Calculations on ordered MoSe$_{0.25}$S$_{1.75}$ (Cm, monoclinic) ((001) plane strained biaxially by +2.25%, remaining dimensions unchanged) with GFN1-xTB (tight binding) (remark: doubtful: it relaxed to a cell whose proportions differ from the given one's by over 8%) yield a m$_{e}$* of 0.80 m_e.